Computed values

crystal	space group	case	theory	result
PbTaF7	C2/c	-	r2SCAN	volume per atom 17 Å³ per atom
(101̄4)-oriented CeSrN₂ surface	R3̄m	-	r2SCAN+rVV10	ionization potential 3.1 eV
ZnCuCsS₂	I4̄m2	-	HSE06	calculated band gap 2.7 eV
V3AsN	Cmcm	compare: mixture	LDA against the same mixture	energy above the competing phase assemblage in the local-density approximation 16 meV/atom
GaSe doped to 10^17.7 cm⁻³ with cadmium and grown at 900 °C with the anion chemical potential a fraction 1 of the way from the anion-poor to the anion-rich limit	-	-	VASP (PBEsol with hybrid band edges)	log10 of the hole concentration in cm⁻³ 16.43; log₁₀ of the concentration of compensating charges in cm⁻³ 17.14; supersaturation of the dopant -0.107 eV
Pd₄S	Cmcm	-	r2SCAN	volume per atom 17 Å³ per atom
ThBi₂O₄S	R3̄m	-	r2SCAN+rVV10	volume per atom 17 Å³ per atom
CaPbO3	Pnma	-	r2SCAN	ρ 7.17 g/cm³; energy relative to competing phases 17 meV/atom; cohesive energy (E_coh) 4.63 eV per atom